DFT results

Calculations on an atomically thin sheet of BiAgPCl (-1% in-plane biaxial strain) with LDA yield a wavenumber of the lowest-lying optical phonon at the Brillouin zone centre (negative if imaginary) of 52.88 cm⁻¹. With MACE-MPA-0+D3(BJ) (machine-learned potential), we obtain for TlSbO2 [P4mm, no. 99] a wavenumber of the lowest-lying optical phonon at the Brillouin zone centre (negative if imaginary) of 76.79 cm⁻¹. With GFN1-xTB (tight binding), we obtain for PbSi2N4 [Pm, no. 6] a wavenumber of the lowest-lying optical phonon at the Brillouin zone centre (negative if imaginary) of 54.46 cm⁻¹. With PET-MAD-S 1.6 (machine-learned potential), we obtain for the tantalum vanadium carbide Ta4V3C7 [R-3m, no. 166] a wavenumber of the lowest-lying optical phonon at the Brillouin zone centre (negative if imaginary) of 61.66 cm⁻¹.